First-principles data

Formula, Space group, System, lab value, Theory, Result
Re6CoNi, "P-6m2, No. 187", -, -, LDA, D(E) averaged from about 0.2 eV below to about 0.2 eV above EF 0.818 states/eV per atom
VRu3, "Pm-3m, No. 221", -, -, r²SCAN, D(E) averaged from about 0.2 eV below to about 0.2 eV above EF 1.087 states/eV per atom; average vF 4.688 10⁵ m/s
HfTaCoSi2, "I-4m2, No. 119", -, -, BEEF-vdW, "D(E) averaged from about 0.2 eV below to about 0.2 eV above EF 0.875 states/eV per atom; near-EF spin polarization -12.24 %; largest local magnetic moment (spin contribution) 1.030 μB; E_MCA (positive: easy axis, negative: easy plane) 0.026 meV atom⁻¹; E_MCA/V (easy axis positive) 0.265 MJ/m³; mL (most magnetic element) 0.031 μB"
NbC2, "P6/mmm, No. 191", -, -, GW (G0W0@PBE), D(E) averaged from about 0.2 eV below to about 0.2 eV above EF 0.453 states/eV per atom; average vF 7.996 10⁵ m/s
Mo2VSi2, "P4/mbm, No. 127", under biaxial strain of -1.2% in the (001) plane, -, GGA-PBEsol, D(E) averaged from about 0.2 eV below to about 0.2 eV above EF 0.840 states/eV per atom; elastic strain energy 3.983 meV atom⁻¹; average in-plane stress (tensile positive) -3.638 GPa
V2ReS6, "Cm, No. 8", -, -, rVV10, D(E) averaged from about 0.2 eV below to about 0.2 eV above EF 0.467 states/eV per atom
La3Mg4Sc, P4/mmm, -, -, rMS-RPBEl, D(E) averaged from about 0.2 eV below to about 0.2 eV above EF 0.996 states/eV per atom
Nb2Co3Al3, "P4mm, No. 99", -, -, LDA, D(E) averaged from about 0.2 eV below to about 0.2 eV above EF 0.719 states/eV per atom
cubic LaFeO3, -, -, LaFeO3 (Pnma): ordered moment = 4.6 μB (for Fe), r²SCAN, D(E) averaged from about 0.2 eV below to about 0.2 eV above EF 0.297 states/eV per atom; near-EF spin polarization -34.13 %; largest local magnetic moment (spin contribution) 3.614 μB; energy difference ΔE with respect to the P4/mbm phase 25.70 meV atom⁻¹
Ni2Mo2AgCu3, "P4mm, No. 99", -, -, SG4, D(E) averaged from about 0.2 eV below to about 0.2 eV above EF 0.726 states/eV per atom
CdAg3, P63/mmc, "+1.5% biaxial strain in the (0001) plane, other dimensions held", -, HSE, D(E) averaged from about 0.2 eV below to about 0.2 eV above EF 0.204 states/eV per atom
B19 TiPd, -, under uniaxial strain of -0.5% in the [001] direction, -, rev-vdW-DF2, D(E) averaged from about 0.2 eV below to about 0.2 eV above EF 1.176 states/eV per atom; average vF 2.962 10⁵ m/s